We ran r2SCAN+D3(BJ) on a 2D sheet of 24H-CdI<sub>2</sub> (No. 156) (3 layers) and found that its average nearest-neighbor distance ⟨d<sub>NN</sub>⟩ is 3.002 angstrom, its z<sub>max</sub> − z<sub>min</sub> of the atomic positions is 17.35 angstrom and its average interlayer spacing is 6.950 angstrom. We ran PBE+D3(BJ) on a 2D sheet of alpha-V<sub>2</sub>O<sub>5</sub> (No. 59) (1 layer) and found that its average nearest-neighbor distance ⟨d<sub>NN</sub>⟩ is 1.695 angstrom, its z<sub>max</sub> − z<sub>min</sub> of the atomic positions is 4.385 angstrom, its a-axis lattice constant is 3.566 angstrom and its cell parameter along the b axis is 11.30 angstrom. When a (100)-oriented surface of ZrTiSi<sub>2</sub> (No. 31) (5.5 Å film) is calculated with GGA-PBEsol, the average nearest-neighbor distance ⟨d<sub>NN</sub>⟩ is 2.485 angstrom, the film thickness (nucleus to nucleus) is 3.886 angstrom and the closest atom–atom distance is 2.383 angstrom. We ran GGA-PBEsol on a (11-20)-oriented surface of In<sub>4</sub>GaAs<sub>4</sub>Sb (No. 160) (6.5 Å film) and found that its average nearest-neighbor distance ⟨d<sub>NN</sub>⟩ is 2.594 angstrom, its film thickness (nucleus to nucleus) is 4.860 angstrom and its closest atom–atom distance is 2.421 angstrom. When a (10-10)-oriented surface of NiAgCu<sub>2</sub> (No. 164) (9.2 Å film) is calculated with GGA-PBE, the average nearest-neighbor distance ⟨d<sub>NN</sub>⟩ is 2.515 angstrom, the film thickness (nucleus to nucleus) is 7.676 angstrom and the closest atom–atom distance is 2.446 angstrom. We ran GGA-PBE on the (0001) surface of corundum-type In2O3 (R-3c) (9.8 Å film) and found that its average nearest-neighbor distance ⟨d<sub>NN</sub>⟩ is 2.105 angstrom, its film thickness (nucleus to nucleus) is 7.579 angstrom and its closest atom–atom distance is 2.012 angstrom. We ran r2SCAN+rVV10 on a 2D sheet of MoTe<sub>4</sub>Br (No. 2) (2 layers) and found that its average nearest-neighbor distance ⟨d<sub>NN</sub>⟩ is 2.755 angstrom, its z<sub>max</sub> − z<sub>min</sub> of the atomic positions is 11.20 angstrom and its average interlayer spacing is 6.671 angstrom. We ran GGA-PBEsol on the (11-20) surface of CaMgS2 (R-3m) (7.7 Å film) and found that its average nearest-neighbor distance ⟨d<sub>NN</sub>⟩ is 2.522 angstrom, its film thickness (nucleus to nucleus) is 5.948 angstrom and its closest atom–atom distance is 2.431 angstrom. When a (11-20)-oriented surface of RbGdSe<sub>2</sub> (No. 166) (6.3 Å film) is calculated with GGA-PBEsol, the average nearest-neighbor distance ⟨d<sub>NN</sub>⟩ is 2.928 angstrom, the film thickness (nucleus to nucleus) is 4.821 angstrom and the closest atom–atom distance is 2.720 angstrom. When a (11-20)-oriented surface of Pb<sub>2</sub>SSe (No. 166) (6.5 Å film) is calculated with GGA-PBE, the average nearest-neighbor distance ⟨d<sub>NN</sub>⟩ is 2.921 angstrom, the film thickness (nucleus to nucleus) is 4.288 angstrom and the closest atom–atom distance is 2.873 angstrom. We ran PBE+D3(BJ) on a 2D sheet of Fe<sub>2</sub>AsI (No. 99) (2 layers) and found that its average nearest-neighbor distance ⟨d<sub>NN</sub>⟩ is 2.496 angstrom. When a (100)-oriented surface of InB<sub>2</sub>P<sub>3</sub> (No. 44) (6.8 Å film) is calculated with GGA-PBEsol, the average nearest-neighbor distance ⟨d<sub>NN</sub>⟩ is 2.039 angstrom, the film thickness (nucleus to nucleus) is 5.740 angstrom and the closest atom–atom distance is 1.928 angstrom.